Simulation summary

Calculations on HfZrGe (space group P4/nmm, no. 129) with MACE-MPA-0 (machine-learned potential) yield a B0 of 114 GPa.

With PBEsol, we obtain for Cs3AgAuI (space group I4/mmm, no. 139) a B0 of 12 GPa.

Calculations on HfRu4Zn2Ge (space group P4/mmm, no. 123) with PET-OMat-S (machine-learned potential) yield a B0 of 192 GPa.

Calculations on AgAs2F12 (space group P-1, no. 2) with rVV10 yield a B0 of 19 GPa.

Calculations on CsHgInCl6 (space group P312, no. 149) with LDA yield a B0 of 20 GPa.

With MACE-MPA-0 (machine-learned potential), we obtain for Lu3C2 (space group P-3m1, no. 164) a B0 of 87 GPa.

Calculations on NaLi2AcP2 (space group P-3m1, no. 164) with PBEsol yield a B0 of 53 GPa.

With PBEsol, we obtain for NaBe4As3 (space group R-3m) a B0 of 61 GPa.